Simulation summary

[LAK on r2SCAN geometries] In-Zn-O in the amorphous phase (In:Zn at. ratio 5:1), In atom (bonded to 4 O; to 5 O without the defect; 2.77 Å from the defect) at an O vacancy (charge +2; the missing O was bonded to 3 In; nearest metals In at 2.3 Å, In at 2.5 Å, In at 2.8 Å, In at 3.2 Å and In at 3.2 Å) (remark: such values missed their lab check, which had only other elements; a learned potential made the glass): indium-115 quadrupolar coupling C_Q = 306 MHz
[LAK on r2SCAN geometries] amorphous In-Ga-Zn oxide (In:Ga:Zn = 3:1:1), In atom (bonded to 5 O; 3.64 Å from the defect) at an O vacancy with one H 3.6 Å away (charge -1; as H on metal; the missing O was bonded to 2 In and 1 Zn; the metals nearest to the vacant site are In at 1.6 Å, In at 2.1 Å, In at 2.2 Å, Zn at 2.6 Å and Zn at 3.1 Å) (remark: such values missed their lab check, which had only other elements; a learned potential made the glass; it may ionize in a larger cell; metals trap two of the electrons, and in HSE06 such forms are almost never as stable as charge +1): indium-115 quadrupolar coupling C_Q = 183 MHz
[HSE06 on r2SCAN geometries] amorphous In-Ga-Zn oxide (In:Ga:Zn = 10:1:1), In atom (neighbours O at 2.12, 2.13, 2.13 and 2.15 Å; H at 1.95 Å; nearest metal In at 3.33 Å; 1.95 Å from the defect) at an O vacancy holding one H (charge +1; as H on metal; the missing O was bonded to 4 In; nearest metals In at 2.1 Å, In at 2.1 Å, In at 2.5 Å, In at 2.9 Å and Zn at 3.7 Å) (remark: such values missed their lab check, which had only other elements; a learned potential made the glass): indium-115 quadrupolar coupling C_Q = 257 MHz, electric-field-gradient (EFG) asymmetry η = 0.59
[r2SCAN] amorphous In-Ga oxide (In:Ga = 3:1), In atom (with a share of the trapped electrons; neighbours O at 2.12, 2.14, 2.17, 2.23 and 2.24 Å; nearest metal In at 2.95 Å; 2.17 Å from the defect) at an O vacancy with one H 2.6 Å away (charge -1; as H on metal; the missing O was bonded to 3 In; the metals nearest to the vacant site are In at 1.6 Å, In at 2.2 Å, In at 2.5 Å, In at 2.8 Å and Ga at 3.0 Å) (remark: such values missed their lab check, which had only other elements; a learned potential made the glass; it may ionize in a larger cell; metals trap two of the electrons, and in HSE06 such forms are almost never as stable as charge +1): indium-115 quadrupolar coupling C_Q = -81 MHz, electric-field-gradient (EFG) asymmetry η = 0.51
[HSE06 on r2SCAN geometries] amorphous In-Ga-Zn oxide (In:Ga:Zn = 2:3:1), In atom (bonded to 5 O at 2.11 to 2.19 Å), defect-free, quenched sample 6 (remark: such values missed their lab check, which had only other elements; a learned potential made the glass): indium-115 quadrupolar coupling C_Q = 332 MHz
[LAK on r2SCAN geometries] In-Ga-O in the amorphous phase (In:Ga at. ratio 2:1), In atom (bonded to 6 O; 3.13 Å from the defect) at interstitial H (charge -1; as a hydroxyl; nearest metals In at 2.5 Å, Ga at 2.7 Å, In at 2.8 Å, In at 2.8 Å and Ga at 2.9 Å) (remark: such values missed their lab check, which had only other elements; a learned potential made the glass; it may ionize in a larger cell; metals trap two of the electrons, and in HSE06 such forms are almost never as stable as charge +1; includes a lasting rearrangement of the glass): indium-115 quadrupolar coupling C_Q = -170 MHz
[LAK on r2SCAN geometries] amorphous In-Zn oxide (In:Zn = 1:2), In atom (bonded to 6 O; 3.36 Å from the defect) at interstitial H (charge +1; as a hydroxyl; nearest metals Zn at 2.5 Å, In at 2.6 Å, Zn at 2.6 Å, Zn at 2.6 Å and In at 3.0 Å) (remark: such values missed their lab check, which had only other elements; a learned potential made the glass; includes a lasting rearrangement of the glass; the sign means little, as η is near 1): indium-115 quadrupolar coupling C_Q = -111 MHz
[r2SCAN] In-Zn-O in the amorphous phase (In:Zn at. ratio 2:1), In atom (bonded to 5 O at 2.06 to 2.22 Å), defect-free, melt-quenched sample 8 (remark: such values missed their lab check, which had only other elements; a learned potential made the glass): indium-115 quadrupolar coupling C_Q = 228 MHz, electric-field-gradient (EFG) asymmetry η = 0.24